Computed values

AlPd$_{4}$ (I4/m); r2SCAN; bulk modulus: 183 GPa
PdTi11O24 (Pmmm); r2SCAN+U; bulk modulus: 234 GPa
Be$_{2}$CdMgTe$_{4}$ (Pc); r2SCAN; bulk modulus: 48 GPa
BeTa$_{3}$B$_{5}$ (Amm2); r2SCAN; bulk modulus: 296 GPa